First-principles data

Ge at the coincidence interface of Rh(111) with O-terminated α-quartz SiO2(0001), substituting for Rh 1.4 Å from the interface plane, towards the SiO2, one solute atom per 0.81 nm², matched at 13:4 surface cells, rotated by 13.9°, SiO2 strained by -1.5% and -1.5% by DFT (r2SCAN) (remark: not checked against measurements; an idealized interface, with no sites tried inside the SiO2; may depend strongly on the coverage) → segregation energy from substitutional solution in bulk rhodium (negative when the solute is bound) -0.90 eV
Zn at the Rh/α-Al2O3 coincidence phase boundary, (111) plane of Rh against the Al-terminated (0001) plane of α-Al2O3, Γ = 1/0.75 atoms/nm², 3:1 interface supercell, twisted by 30°, Al2O3 lattice strained -2.2% and -2.2% by DFT-PBEsol (remark: not checked against measurements; an idealized interface, with no sites tried inside the Al2O3; the cell's two interfaces act on each other across the thin layer) → ΔE_seg for the most stable segregation site, bulk Rh substitutional reference (negative = attractive) -0.25 eV
Ti at the fcc Rh Σ9 (114)[1-10] symmetric tilt GB, substitutional at the most open Rh site, one solute per 1.23 nm² by DFT (r2SCAN) (remark: this method missed its lab check) → segregation energy from substitutional solution in bulk rhodium (negative when the solute is bound) -0.30 eV
Al segregated to the coincidence interface between Rh(111) and Ti(0001), one solute per 1.00 nm² of interface, lattice-matched at 16:13 surface cells with a 13.9° twist, mismatch strain of 1.6% and 1.6% taken up by Ti by DFT (r2SCAN) (remark: not checked against measurements; an idealized interface, with no sites tried inside the Ti) → ΔE_seg for the most stable segregation site, bulk Rh substitutional reference (negative = attractive) 0.03 eV